Simulation summary

crystal, space group, functional, magnetization M [Bohr magnetons per atom]
O6RuSr2Zr, P4/mmm, HSE, 0.10